Computed values

| compound | space group | functional | result |
|---|---|---|---|
| Cs2AuI7 | I4/mmm | r2SCAN+rVV10 | volumetric mass density 4.89 g/cm^3; ΔE vs. competing phases 28 meV atom⁻¹; atomisation energy per atom 2.32 eV per atom |
| inverse spinel VCo₂O₄ | Imma, orthorhombic | r2SCAN | formation energy from the elements -1.80 eV per atom |
| CoTeI | Pmmn | r2SCAN+rVV10 | volumetric mass density 6.61 g/cm^3; ΔE vs. competing phases 73 meV atom⁻¹; atomisation energy per atom 3.13 eV per atom; N(EF) 0.28 per eV per atom |
| ReTaTe₄ | Pc, monoclinic | r2SCAN+rVV10 | volume per atom 26.3 A^3/atom |
| Ni₂MnVSb₂ | I4̄2d, tetragonal | r2SCAN | magnetic moment per atom 1.00 Bohr magnetons per atom |
| Mn₅As₂Se₂ | P4̄m2, tetragonal | r2SCAN | formation energy from the elements -0.62 eV per atom |
| Mn₃Li₂Te₄ | I4̄2m, tetragonal | r2SCAN+rVV10 | largest site-resolved magnetic moment 4.33 Bohr magnetons; saturation magnetic polarisation Js 0.00 T; energy change from FM to the most stable non-FM ordering -138 meV per magnetic atom |
| Al₂Co₄MnTa | R3̄m, rhombohedral | r2SCAN | volume per atom 12.2 A^3/atom |
| IrNiSr₂O₆ | C2/m, monoclinic | r2SCAN | formation energy from the elements -1.93 eV per atom |
| K2SrMgSb2 | Pmc21 | HSEsol | computed bandgap energy 1.30 eV |
| AuNaSe₂ | P4/mbm, tetragonal | HSEsol | magnetic moment per atom 0.00 Bohr magnetons per atom |
| Co₂LaSi₃ | Cmcm, orthorhombic | r2SCAN | volumetric mass density 6.37 g/cm^3; atomisation energy per atom 5.16 eV per atom; N(EF) 0.44 per eV per atom |
| MnLi₂GeO₄ | Pmn2₁, orthorhombic | r2SCAN+rVV10 | magnetic moment per atom 0.00 Bohr magnetons per atom |
| Ta₂ScRb₂CsO₈ | P3̄m1, trigonal | HSE06 | computed smallest valence-to-conduction band separation at the same k-point 6.06 eV |
| PdRe₂Ta₁₄Se₂ | I4/mmm, tetragonal | r2SCAN | volumetric mass density 15.46 g/cm^3; ΔE vs. competing phases 32 meV atom⁻¹; atomisation energy per atom 7.44 eV per atom; N(EF) 0.49 per eV per atom |
| Sr2Al2O5 | Ima2 | HSE06 | computed smallest valence-to-conduction band separation at the same k-point 4.58 eV |